BiMgSbF12 (P1), biaxially strained by +3% in the (001) plane, cell otherwise fixed by PET-OMat-S+D3(BJ) (machine-learned potential) => lowest optical phonon at the zone centre (negative if imaginary) 60.84 cm⁻¹
B4P2AsSb (P3m1) by DFT (PBEsol) => lowest optical phonon at the zone centre (negative if imaginary) 95.52 cm⁻¹